First-principles data

formula, symmetry, system, method, remark, ionization potential (IP) [eV]
CoTeI, C2/m, "two-dimensional (2D) nanosheet, layer count 2", HSEsol, -, 5.44
CrGaSe3, P21/m, "two-dimensional (2D) nanosheet, 1L", r2SCAN+rVV10, -, 5.77
MgZn4S4Te, R3m, "(11-20) surface, 5.9 Å film", PBEsol+D3(BJ), -, 5.47
Ba2CaUO6, P21/c, "(010) surface, 9.1 Å film", DFT-r2SCAN, -, 4.88
SrHN(001) surface, Cmcm, 13.6 Å thick film, DFT-r2SCAN, -, 2.69
ordered Ga0.75Al0.25N(11-20) surface, R3m, 6.3 Å thick film, DFT-HSE06, -, 6.42
Cs2In2As2S, -, "thin film exposing the (110) face, thickness: approx. 12 Å, indexing: ordered cell, substitution: K for outermost Cs", DFT-HSE06, -, 4.13
RbNiBr3, P63/mmc, "(10-10) surface, 12.5 Å film", WC, not the ground state, 4.68
Fr2ScInCl6, Fm-3m, "(110) surface, 11.6 Å film", DFT-r2SCAN, -, 5.74
ScOBr, Pmmn, "two-dimensional (2D) nanosheet, 1L", DFT (LDA), -, 7.42
MgF2, -, "thin film exposing the (110) face, ~10 Å thick, outermost F replaced by Cl", DFT-PBEsol, -, 6.45
Na3GaI4(100) surface, I4/mmm, 9.6 Å thick film, HSE12, -, 5.51
clinopyroxene CaZnGe2O6(001) surface, C2/c, 7.9 Å thick film, EV93, -, 5.99
ordered In0.5Al0.5P0.5Sb0.5(11-20) surface, P3m1, 10.6 Å thick film, DFT-PBEsol, -, 4.82
GaAsO4(110) surface, C2221, 15.0 Å thick film, DFT-r2SCAN, -, 8.94
YWN3(001) surface, C2/c, 5.8 Å thick film, DFT-r2SCAN, -, 5.43